Calculations on a complex of hydrogen in an interstitial position and hydrogen in an interstitial position (Hᵢ–Hᵢ) in h-BN (at the measured lattice, charge -1, spin 1/2, about C2h symmetry, nucleus: N with 3 B at 1.44 to 1.46 Å, 3.15 Å from the atom with the most spin, mean of 4 alike) with r²SCAN on HSE06 geometries (remark: this charge is never the stable one; in a test radical the isotropic part was over 25% off the all-electron value) yield a ¹⁴N isotropic hyperfine coupling constant of 0.18 MHz and a nitrogen-14 anisotropic hyperfine parameter (A∥ − a)/2 of 0.26 MHz.

With PBEsol on HSE06 geometries, we obtain for substitutional iron on the silicon site (Fe(Si)) in β-N₄Si₃ (charge +1, spin 5/2, about Cs symmetry, nucleus: N with 2 Si at 1.76 Å and 1 Fe at 2.00 Å, 2.0 Å from the atom with the most spin) (remark: a state with opposed spins is lower; not HSE06's ground state; not a gapped ground state in this method) a ¹⁴N isotropic hyperfine coupling constant of 5.50 MHz, a nitrogen-14 anisotropic hyperfine parameter (A∥ − a)/2 of 3.38 MHz, a quadrupolar coupling constant CQ for nitrogen-14 of 0.10 MHz and a site spin magnetisation (Voronoi-cell integration) of 0.434 electrons.

With HSE06, we obtain for substitutional phosphorus on the aluminum site (P(Al)) in wurtzite AlN (charge -1, spin 1/2, about Cs symmetry, nucleus: N with 4 Al at 1.88 to 1.91 Å, 3.29 Å from the atom with the most spin, mean of 2 alike) (remark: this charge is never the stable one) a ¹⁴N isotropic hyperfine coupling constant of 4.05 MHz, a nitrogen-14 anisotropic hyperfine parameter (A∥ − a)/2 of 0.67 MHz, a quadrupolar coupling constant CQ for nitrogen-14 of -0.15 MHz, a quadrupolar asymmetry parameter ηQ of 0.39, a site spin magnetisation (Voronoi-cell integration) of 0.017 electrons and a s-orbital spin population in the atom's PAW sphere of 0.001 electrons.

Calculations on a complex of hydrogen in an interstitial position and the oxygen vacancy (Hᵢ–V(O)) in N₂OSi₂ [No. 36] (charge -2, spin 1/2, about C1 symmetry, nucleus: N with 3 Si at 1.70 to 1.83 Å, 3.46 Å from the atom with the most spin) with r²SCAN on HSE06 geometries (remark: in a test radical the isotropic part was over 25% off the all-electron value) yield a ¹⁴N isotropic hyperfine coupling constant of 42.6 MHz and a nitrogen-14 anisotropic hyperfine parameter (A∥ − a)/2 of 1.81 MHz.

With r²SCAN on HSE06 geometries, we obtain for Ga on N's site in wurtzite GaN [P63mc] (charge +2, spin 1, about C3v symmetry, nucleus: N with 4 Ga at 1.92 to 1.95 Å, 6.41 Å from the atom with the most spin, mean of 6 alike) (remark: in a test radical the isotropic part was over 25% off the all-electron value) a ¹⁴N isotropic hyperfine coupling constant of 1.08 MHz and a nitrogen-14 anisotropic hyperfine parameter (A∥ − a)/2 of 0.27 MHz.

With DD-PBE0 on HSE06 geometries, we obtain for a complex of nitrogen in an interstitial position and hydrogen in an interstitial position (Nᵢ–Hᵢ) in 4H-CSi [No. 186] (4H polytype, charge +1, spin 1/2, about Cs symmetry, nucleus: N with 1 C at 1.35 Å and 2 Si at 1.75 to 1.77 Å, part of the defect and with the most spin) a ¹⁴N isotropic hyperfine coupling constant of 14.9 MHz, a nitrogen-14 anisotropic hyperfine parameter (A∥ − a)/2 of 23.5 MHz, a quadrupolar coupling constant CQ for nitrogen-14 of -1.21 MHz and a site spin magnetisation (Voronoi-cell integration) of 0.436 electrons.

Calculations on a complex of the oxygen vacancy and substitutional nitrogen on the oxygen site (V(O)–N(O)) in β-Ga₂O₃ (charge 0, spin 1/2, on the O site with 3 Ga at a mean 1.91 Å and the O site with 4 Ga at a mean 2.01 Å, about Cs symmetry, nucleus: N with 4 Ga at 1.91 to 1.98 Å, part of the defect, 4.16 Å from the atom with the most spin) with DD-PBE0 on HSE06 geometries (remark: this charge is never the stable one) yield a ¹⁴N isotropic hyperfine coupling constant of 12.2 MHz, a nitrogen-14 anisotropic hyperfine parameter (A∥ − a)/2 of 1.43 MHz, a quadrupolar coupling constant CQ for nitrogen-14 of 1.32 MHz and a site spin magnetisation (Voronoi-cell integration) of 0.030 electrons.

With HSE06, we obtain for a complex of nitrogen in an interstitial position and nitrogen in an interstitial position (Nᵢ–Nᵢ) in m-HfO₂ (charge +1, spin 1/2, about C1 symmetry, nucleus: N with 1 N at 1.31 Å, 1 O at 1.38 Å and 3 Hf at 2.12 to 2.87 Å, part of the defect and with the most spin) (remark: this charge is never the stable one) a ¹⁴N isotropic hyperfine coupling constant of 65.0 MHz, a nitrogen-14 anisotropic hyperfine parameter (A∥ − a)/2 of 23.1 MHz, a quadrupolar coupling constant CQ for nitrogen-14 of 5.39 MHz, a quadrupolar asymmetry parameter ηQ of 0.48, a site spin magnetisation (Voronoi-cell integration) of 0.382 electrons and a s-orbital spin population in the atom's PAW sphere of 0.025 electrons.